Calculated properties

crystal	symmetry	case	method	result
Ru	#194	interstitial B atom at a prismatic edge dislocation with b = 1/3⟨11-20⟩, b = 1/3⟨11-20⟩, line direction [0001], slip plane (1$\bar{1}$00), one defect per 8.5 Å of dislocation line	PBEsol	nearest-neighbor distance of B at the dislocation core 2.02 Å; Löwdin charge on B at the dislocation core -0.80 e; lowest-energy site to core center distance 0.8 Å; excess Voronoi volume of the lowest-energy site, evaluated in the undecorated dislocation core 5.7 %
SiC	#186	B on C's site at the Si core of the Frank partial of vacancy type, 4H polytype, b = 1/4[0001], u = ⟨11-20⟩, stacking-fault plane (0001), lowest-energy core model found, linear defect density 1 per 12.3 Å	r2SCAN	d$_{NN}$(B), bulk, q = -1 1.91 Å; Löwdin charge of B in the bulk, charge state -1 -1.15 e